{"compound": "Zr5Pb3Sb", "space_group": "P6_3/mcm", "system": "neutral Zr vacancy (7-fold site), 36 atoms per supercell, pure elements as reference", "method": "PET-MAD-S 1.6 (machine-learned potential)", "defect formation energy [eV]": 1.6}
{"compound": "SrCuBiS3(001)", "space_group": "P2_1/m", "system": "thickness t = 8.4 Å", "method": "HLE16", "ionization potential [eV]": 6.1}
{"compound": "Hf4AlC2Se", "space_group": "P-6m2", "system": "neutral antisite Se on the C sublattice, simulation box of 32 atoms", "method": "MS-PBEl", "density of states within about 0.4 eV of the Fermi level [states/eV per atom]": 0.263}
{"compound": "V5Mn6Si", "space_group": "Cmmm", "method": "DFT (PBEsol)", "lattice constant a [Å]": 3.995, "lattice constant b [Å]": 11.99, "lattice constant c [Å]": 5.651, "density [g/cm³]": 7.516, "mean distance to the nearest neighbour [Å]": 2.430, "shortest distance between two atoms [Å]": 2.418}
{"compound": "ScRhIn5", "space_group": "P4/mmm", "system": "neutral H at an interstitial site, simulation box of 28 atoms", "method": "r2SCAN+D3(BJ)", "density of states within about 0.4 eV of the Fermi level [states/eV per atom]": 0.309}
{"compound": "MgCu4In", "space_group": "F-43m", "system": "Au dopant on a Cu site, substituted fraction x = 1/16", "method": "hybrid DFT (HSE06)", "substitution energy [eV]": -0.4}
{"compound": "Na3Bi(10-11)", "space_group": "P-3c1", "system": "thickness t = 10.3 Å", "method": "hybrid DFT (HSE06)", "mean distance to the nearest neighbour [Å]": 3.139, "distance between the film's outermost nuclei [Å]": 9.343, "shortest distance between two atoms [Å]": 3.047}
{"compound": "β-Co2P2O7", "method": "r2SCAN+rVV10", "net moment [μB per atom]": 0.5}
{"compound": "Co2PtNi3Al6", "system": "film with its surfaces parallel to the (100) planes, ~12 Å thick ({102} of the parent tetragonal lattice), outermost Co replaced by Cu", "method": "hybrid DFT (HSE06)", "computed band gap [eV]": 0.0}
{"compound": "LaNi2O4", "space_group": "I4_1/a", "system": "neutral La vacancy, simulation box of 28 atoms", "method": "DFT (PBEsol)", "density of states within about 0.4 eV of the Fermi level [states/eV per atom]": 0.624, "spin polarisation near the Fermi level [%]": -63.22, "net spin moment of the cell [μB]": 7, "largest spin moment on one atom [μB]": 0.620}
{"compound": "Ge2Bi2Se5", "space_group": "Cm", "method": "optB86b-vdW", "hole mass (harmonic mean over directions) [m_e]": 0.326}
{"compound": "CuFeBr3I", "space_group": "P1", "system": "Se dopant on a Br site (site 2 of 3), substituted fraction x = 1/12", "method": "r2SCAN+rVV10", "remark": "doubtful", "net spin moment of the cell [μB]": 1}
{"compound": "WMo2Al8", "space_group": "C2/m", "method": "BLYP", "density of states within about 0.4 eV of the Fermi level [states/eV per atom]": 0.191}
{"compound": "Cs2RbScF6", "space_group": "Fm-3m", "method": "MS0", "volume [Å³ per atom]": 21}
{"compound": "In5N2As2Sb", "space_group": "R3m", "system": "(11-20) surface, 4.0 Å film", "method": "DFT (r2SCAN)", "mean distance to the nearest neighbour [Å]": 2.303, "distance between the film's outermost nuclei [Å]": 3.568, "shortest distance between two atoms [Å]": 2.075}
{"compound": "In3GaPAs3", "space_group": "P3m1", "method": "DFT (r2SCAN)", "volume [Å³ per atom]": 26}
{"compound": "Ba4SrAu(010)", "space_group": "P2_1/m", "system": "thickness t = 4.2 Å", "method": "BLYP+D3(BJ)", "computed band gap [eV]": 0.0}
{"compound": "Hf3RhAu2Al3", "space_group": "P-62m", "method": "hybrid DFT (HSE06)", "remark": "doubtful: it includes the strain energy of another functional's geometry", "energy of formation [eV per atom]": -0.8}
{"compound": "ordered Ge0.4Si0.6(100)", "space_group": "C2/c", "system": "H-terminated 8.7 Å slab", "method": "hybrid DFT (HSE06)", "distance between the film's outermost nuclei other than H [Å]": 7.860, "shortest distance between two atoms other than H [Å]": 2.339}
{"compound": "Nb3MnS6", "space_group": "P6_322", "system": "Cr dopant on a Mn site, substituted fraction x = 1/4", "method": "PET-OMat-S (machine-learned potential)", "substitution energy [eV]": -0.1}
{"compound": "Ru3AuAl4", "space_group": "Pmmm", "system": "Co substituting for Ru (14-fold site), 1 in 12", "method": "SCAN+rVV10", "density of states within about 0.4 eV of the Fermi level [states/eV per atom]": 0.197}
{"compound": "CaScS2", "space_group": "R-3m", "system": "Cd dopant on a Ca site, substituted fraction x = 1/7", "method": "rev-vdW-DF2", "density of states within about 0.4 eV of the Fermi level [states/eV per atom]": 0.454}
{"compound": "AlGa5Si6P6", "space_group": "Cm", "method": "BEEF-vdW", "hole mass (harmonic mean over directions) [m_e]": 0.274, "energy of mixing from AlSiP and GaSiP in the R3m structure [meV/atom]": -2.668}
{"compound": "MgZrNb2O8", "space_group": "C2", "method": "DFT (r2SCAN)", "lattice constant a [Å]": 6.863, "lattice constant b [Å]": 10.62, "lattice constant c [Å]": 4.939}